Compound & Symmetry & Case & Method & Density of states within about 0.4 eV of the Fermi level [states/eV per atom] \\
\hline
cubic Ta3Mo5 & Im-3m, no. 229 & V_Mo⁰ center (next to 8 Mo), supercell size: 32 atoms & r2SCAN+SOC & 0.677 \\
tetragonal Ca2Ir4ZnGe3 & P-4m2, no. 115 & - & DFT-HSE06 & 0.291 \\